First-principles data

Compound	System	Functional	Remark	Result
one H atom on free-standing graphene with an O-substituted divacancy (4 rim atoms replaced)	atom at the site where it lands	HSE06-D3(BJ) on r²SCAN+rVV10 geometries	-	net spin moment 1 μB
In-Ga-O in the amorphous phase (In:Ga at. ratio 1:1)	O atom (bonded to 1 In and 2 Ga; 2.40 Å from the defect) at an O vacancy (charge +2; the missing O was bonded to 1 In and 2 Ga; nearest metals Ga at 1.7 Å, Ga at 1.8 Å, In at 2.1 Å, Ga at 2.9 Å and Ga at 3.2 Å)	HSE06 on r²SCAN geometries	such values missed their lab check; a learned potential made the glass; includes a lasting rearrangement of the glass	quadrupole coupling C_Q of ¹⁷O 5.30 MHz